We ran r²SCAN on ordered InAs$_{0.25}$P$_{0.25}$Sb$_{0.5}$ (Pm, no. 6) ((1+1) SL) and found that its mean As–neighbor distance (4 nearest neighbors) is 2.688 angstrom and its mean P–neighbor distance (4 nearest neighbors) is 2.632 angstrom.
We ran PBE on InAlSbAs (Pm) (2 + 2 superlattice) and found that its mean As–neighbor distance (4 nearest neighbors) is 2.608 angstrom and its mean Sb–neighbor distance (4 nearest neighbors) is 2.766 angstrom.
We ran PBEsol on In3GaAl2Sb3As3 (Pmm2) (1 + 1 superlattice) and found that its mean As–neighbor distance (4 nearest neighbors) is 2.585 angstrom.
We ran PBEsol on Cd$_4$AsPCl$_2$ (Pm, no. 6) ((2+2) SL) and found that its mean As–neighbor distance (4 nearest neighbors) is 2.561 angstrom and its mean P–neighbor distance (4 nearest neighbors) is 2.475 angstrom.